Calculated properties

| Formula | Space group | Theory | Remark | Mixing energy relative to Pd3Cd and Pd3Ga in the P63/mmc structure [meV/atom] |
|---|---|---|---|---|
| Pd6CdGa | P-6m2 | optB86b-vdW | doubtful: the cell and its end members may not have kept one structure | 17.32 |